First-principles data

Calculations on Pca2₁ Hf0.5Zr0.5O2 with 3.12% Sc on cation sites and 1.56% F on anion sites (σ = 0, single SQS configuration, Zr16Hf15ScO63F) with r²SCAN+rVV10 yield a mean Bader charge on Sc atoms of 2.14 e, a mean Bader charge on Hf atoms of 2.73 e, a mean Bader charge on Zr atoms of 2.69 e, a mean Bader charge on O atoms of -1.36 e and a mean Bader charge on F atoms of -0.82 e.

With r²SCAN+rVV10, we obtain for centrosymmetric orthorhombic (Pbcn) ZrO2 with Sc dopants on 12.5% and W dopants on 6.25% of the metal sites (σ = 0, single SQS configuration, Zr26Sc4W2O64) a mean Bader charge on Sc atoms of 2.14 e, a mean Bader charge on Zr atoms of 2.69 e, a mean Bader charge on W atoms of 3.15 e and a mean Bader charge on O atoms of -1.33 e.